Calculated properties

When GaSe:Cd ([Cd] = 10^17.75 cm⁻³, growth temperature 900 °C, anion share 1) is calculated with VASP (PBEsol with hybrid band edges), the log10 of the p-type carrier density in 1/cm³ is 16.46, the acceptor level EA is 0.177 eV and the dopant supersaturation is -0.0853 eV.